{"formula": "ZrTi3As4", "sg": "P3m1", "case": "(01-12) surface", "xc": "DFT (r2SCAN)", "surface energy γ [J m-2]": 1.4}
{"formula": "Bi17In6O36Sc(0 1 -1) slab", "sg": "P1, no. 1", "xc": "DFT (r2SCAN)", "surface energy γ [J m-2]": 0.5}
{"formula": "Al31AuBi16Sb16(2 1 0) slab", "sg": "C2, no. 5", "xc": "r²SCAN+rVV10", "surface energy γ [J m-2]": 0.7}
{"formula": "β-AsBiO4(1 1 2) slab", "xc": "r²SCAN+rVV10", "surface energy γ [J m-2]": 0.9}
{"formula": "Co2Lu3Mg(0 0 1) slab", "sg": "P4/mmm, no. 123", "xc": "DFT (r2SCAN)", "surface energy γ [J m-2]": 0.9}
{"formula": "Cd4S5Zn(11-20) slab", "sg": "R3m, no. 160", "xc": "DFT (r2SCAN)", "surface energy γ [J m-2]": 0.4}
{"formula": "R-Nb2O5(3 1 1) slab", "xc": "DFT (r2SCAN)", "surface energy γ [J m-2]": 0.6}
{"formula": "Al3SiTh2(30-31) slab", "sg": "P6/mmm, no. 191", "xc": "DFT (r2SCAN)", "surface energy γ [J m-2]": 1.3}